Calculated properties

Calculations on Si substituting for Mo at the Σ5 (310)[001] symmetric tilt grain boundary in bcc Mo (one Si atom per 0.31 nm² of GB area, tension normal to the GB at 0 K, lateral lattice parameters fixed, 52-site bicrystal, minimum width 5.2 Å, GB spacing 13 Å, strain relative to the length of the clean bicrystal) with r2SCAN meta-GGA (remark: not fully relaxed) yield a maximum void radius under 12% tensile strain, atomic radii not subtracted of 2.9 Å and a largest lateral slip between neighbouring atoms (at 12% strain) of 1.2 Å.